| compound | space group | system | theory | remark | result |
|---|---|---|---|---|---|
| amorphous Ga-Zn oxide (Ga:Zn = 1:5) | - | Zn atom (bonded to 4 O; 3.07 Å from the defect) at an O vacancy holding one H (charge -1; as H on metal; the missing O was bonded to 4 Zn; nearest metals Zn at 1.6 Å, Zn at 1.8 Å, Zn at 2.1 Å, Zn at 2.3 Å and Zn at 3.1 Å) | r²SCAN | such values missed their lab check; a learned potential made the glass; it may ionize in a larger cell; metals trap two of the electrons, and in HSE06 such forms are almost never as stable as charge +1 | zinc-67 quadrupolar coupling C_Q 29.2 MHz; η$_Q$ 0.50 |
| corundum (alumina) | - | (C$_\text{O}$ + C$_\text{O}$) complex, charge +1, spin 1/2, about C1 symmetry, nucleus: Al with 3 O at 1.74 to 1.80 Å and 2 C at 2.02 to 2.06 Å, 2.02 Å from the atom with the most spin | HSE06 | the isotropic part lacks core polarization | smallest-magnitude principal component of A(²⁷Al) 13.5 MHz; intermediate-magnitude principal value of the ²⁷Al hyperfine tensor 13.7 MHz; aluminum-27 A-tensor principal value with the largest magnitude 21.7 MHz |
| an O vacancy with 2 N in place of 2 O beside it near the interface of amorphous SiO2 on β-Ga2O3(-201) | - | 1.0 Å into the β-Ga2O3 from interface 1 | TASK | one site in one model; shallow levels aren't counted; probably a metastable form; a more oxidized form may be more stable | thermodynamically stable charge state with Fermi level at the valence band edge of β-Ga$_2$O$_3$ 4 e |
| wurtzite aluminum nitride | P6$_3$mc | Ta$_\text{Al}$, charge -1, spin 3/2, about Cs symmetry, nucleus: Al with 4 N at 1.85 to 1.92 Å, 2.93 Å from the atom with the most spin, mean of 2 alike | PBEsol on HSE06 geometries | sensitive to the k-mesh; the isotropic part lacks core polarization | isotropic ²⁷Al HFCC 9.67 MHz; ²⁷Al dipolar hyperfine coupling b (A$_∥$ = a$_{iso}$ + 2b) -0.32 MHz |
| iron atom replacing zirconium in a free-standing 1T-ZrS$_2$ monolayer | - | - | r²SCAN+rVV10 + SOC | such values missed their lab check | (2+/+) defect level above the top of the valence band -0.40 eV; (2+/+) defect level below the bottom of the conduction band 1.90 eV; (+2/+1) transition level referenced to vacuum -7.16 eV; (−/2−) defect level above the top of the valence band 1.68 eV; (−/2−) defect level below the bottom of the conduction band -0.19 eV; (-1/-2) transition level referenced to vacuum -5.07 eV |
| MgZnSe$_2$ | P$\bar{4}$m2 | Re$_\text{Mg}$, an ordered alloy | r²SCAN+rVV10 with HSE06 band edges | a further charge may be stable; a charge may not be stable | most positive thermodynamically stable charge state 3 e |
| gold | Fm$\bar{3}$m | (Re$_\text{Au}$ + V$_\text{Au}$) complex, in the lowest form on its migration path | RPBE | - | solute local moment 1.9 Bohr magnetons; ΔM$_{tot}$ (defective minus pristine cell) 2.6 Bohr magnetons |
| a-In–Ga–Zn–O with cation ratio In:Ga:Zn = 5:1:6 | - | Zn atom (bonded to 4 O at 1.93 to 2.11 Å), defect-free, quenched sample 6 | LAK on r²SCAN geometries | such values missed their lab check; a learned potential made the glass | zinc-67 quadrupolar coupling C_Q 29.9 MHz |